Calculated properties

1. interstitial N in a stack of monoclinic HfO2(001) sandwiched between Ti3AlC(001) electrodes, in the electrode's outer plane at interface 1, 7.5×10¹³ per cm²: r2SCAN (remark: one site in one model) d_min of the N atom (bond to Al) 2 Å, q_B(N), the net Bader charge -2.20 e